First-principles data

formula; case; theory; lowest static frequency in the superlattice at 300 K by SCPH in a learned potential [cm⁻¹]; static frequency of the softest mode that doubles the cell at 300 K by SCPH in a learned potential [cm⁻¹]; anharmonicity σ, with zero-point motion, at 300 K by SCPH in a learned potential; temperature from which it is stable by SCPH in a learned potential [K]; anharmonicity σ, without zero-point motion, at 300 K by SCPH in a learned potential
high quartz (silica); temperature: 300; PET-OMAD, anharmonic (SCPH), on a structure that the potential relaxed and DFT didn't; -47; -25; 0.23; 1140; 0.25